Calculated properties

monoclinic GaFeBi2O6 (space group Pc) was studied in r2SCAN+U, where its shear modulus μ equals 40.6 GPa and its Young's modulus E equals 108 GPa.
Within DFT-r2SCAN, cubic IrCaP (space group P2_13) is found to have a shear modulus μ of 30 GPa and a Young's modulus E of 82 GPa.
Within DFT-r2SCAN, brownmillerite GaScSr2O5 is found to have a shear modulus μ of 63 GPa and a Young's modulus E of 162 GPa.
orthorhombic GaLiSb4 (space group F222) was studied in r2SCAN+rVV10, where its shear modulus μ equals 14.4 GPa and its Young's modulus E equals 36.9 GPa.
Within DFT-r2SCAN, monoclinic Al2PON3 (space group P2_1/m) is found to have a shear modulus μ of 83 GPa and a Young's modulus E of 218 GPa.
Er3Ni2Sb3O14 (space group C2) was studied in r2SCAN+U, where its shear modulus μ equals 103 GPa and its Young's modulus E equals 260 GPa.
Within DFT-r2SCAN, chalcopyrite CuGaSe2 (space group I-42d) is found to have a shear modulus μ of 32 GPa and a Young's modulus E of 84 GPa.
CrV(BO3)2 (space group R-3) was studied in r2SCAN+U, where its shear modulus μ equals 111 GPa and its Young's modulus E equals 283 GPa.
Within DFT-r2SCAN, orthorhombic BeTi3B5 (space group Imma) is found to have a shear modulus μ of 229 GPa and a Young's modulus E of 514 GPa.
Within r2SCAN+rVV10, orthorhombic Cs4SCl2 (space group Cmmm) is found to have a shear modulus μ of 4 GPa and a Young's modulus E of 10 GPa.
Within r2SCAN+U, tetragonal MoO (space group P4_2/mmc) is found to have a shear modulus μ of 28 GPa and a Young's modulus E of 79 GPa.
orthorhombic BaCsSb (space group Pnma) was studied in DFT-r2SCAN, where its shear modulus μ equals 8 GPa and its Young's modulus E equals 21 GPa.
Within r2SCAN+U, orthorhombic TiPbRb4O6 (space group Amm2) is found to have a shear modulus μ of 18 GPa and a Young's modulus E of 48 GPa.
trigonal HfMgN2 (space group P3m1) was studied in DFT-r2SCAN, where its shear modulus μ equals 75.5 GPa and its Young's modulus E equals 199 GPa.
normal spinel SnMg2O4 was studied in DFT-r2SCAN, where its shear modulus μ equals 73 GPa and its Young's modulus E equals 190 GPa.
orthorhombic LiBa3Nb2O11B2F (space group Imm2) was studied in DFT-r2SCAN, where its shear modulus μ equals 25 GPa and its Young's modulus E equals 70 GPa.